Calculated properties

Within MS-PBEl, the La-Ni-Pd-Au compound La2Ni3Pd2Au2 (Fmm2) (remark: doubtful: it includes the strain energy of another functional's geometry) is found to have a formation enthalpy of -0.52 eV/atom. Zn4HgSTe4 (Imm2) was studied in r2SCAN+D3(BJ) (remark: doubtful: it includes the strain energy of another functional's geometry), where its formation enthalpy equals -0.51 eV/atom. Ta2TiNb3W8Cr2 (Pm) was studied in PET-OMat-S (machine-learned potential), where its formation enthalpy equals 0.01 eV/atom. Within SevenNet-l3i5+D3(BJ) (machine-learned potential), lithium hexafluorostannate (Li2SnF6) (P321) is found to have a formation enthalpy of -2.81 eV/atom. Sc2Pd2Ge3 (Cmcm) was studied in r2SCAN meta-GGA, where its formation enthalpy equals -0.78 eV/atom. Sn4MnTe2Se3 (Cm) was studied in r2SCAN meta-GGA, where its formation enthalpy equals -0.39 eV/atom. MgHf4Zr5 (P4/mmm) was studied in r2SCAN meta-GGA, where its formation enthalpy equals 0.04 eV/atom. Within r2SCAN meta-GGA, CdAg2GeSTe3 (Ama2) is found to have a formation enthalpy of -0.23 eV/atom. Hf2S3Se (P21/m) was studied in r2SCAN+D3(BJ), where its formation enthalpy equals -1.81 eV/atom. Within SCAN+rVV10, CdZnAg4Ge2Se6Te2 (Pm) (remark: doubtful: it includes the strain energy of another functional's geometry) is found to have a formation enthalpy of -0.21 eV/atom. Within HSE06 hybrid DFT, ZrNa2TeO6 (R-3) is found to have a formation enthalpy of -2.16 eV/atom. the Ga-Bi compound GaBi2 (I4/mmm) was studied in HSE06 hybrid DFT (remark: doubtful: it includes the strain energy of another functional's geometry), where its formation enthalpy equals 0.14 eV/atom. Within r2SCAN meta-GGA, yttrium nickel phosphide (Y2NiP) (Amm2) is found to have a formation enthalpy of -1.08 eV/atom. the Fe-Co-Pt-Ni compound Fe3CoPtNi3 (Fmmm) was studied in MS1 (remark: doubtful: it includes the strain energy of another functional's geometry), where its formation enthalpy equals -0.15 eV/atom. Within HSE06 hybrid DFT, the Ta-Ag-Au compound Ta8Ag3Au (P1) (remark: doubtful: it includes the strain energy of another functional's geometry) is found to have a formation enthalpy of 0.19 eV/atom. strontium magnesium tin oxide (SrMg5Sn2O) (Cm) was studied in SevenNet-l3i5 (machine-learned potential), where its formation enthalpy equals -0.67 eV/atom. A sheet of tantalum molybdenum selenide (TaMoSe4) (Pm) (1 layer) was studied in rVV10, where its formation enthalpy equals -0.55 eV/atom. the Pt-Ni compound Pt5Ni4 (C2/m) was studied in r2SCAN meta-GGA, where its formation enthalpy equals -0.09 eV/atom. A sheet of Sn3TeSeS4 was studied in TPSS, where its formation enthalpy equals -0.39 eV/atom. Within DFT (PBEsol), the Ba-Mg compound BaMg3 (Fm-3m) is found to have a formation enthalpy of -0.04 eV/atom. Within DFT (PBEsol), cesium lead bismuth chloride (CsPbBiCl6) (P312) is found to have a formation enthalpy of -1.35 eV/atom. Within vdW-DF-cx, Pb6S2TeSe3 (Cm) (remark: doubtful: it includes the strain energy of another functional's geometry) is found to have a formation enthalpy of -0.56 eV/atom. Within HSE06 hybrid DFT, strontium nickel silicide (SrNiSi) (P213) (remark: doubtful: it includes the strain energy of another functional's geometry) is found to have a formation enthalpy of -0.52 eV/atom. RbInBr2 (C2/c) was studied in WC (remark: doubtful: it includes the strain energy of another functional's geometry), where its formation enthalpy equals -1.25 eV/atom.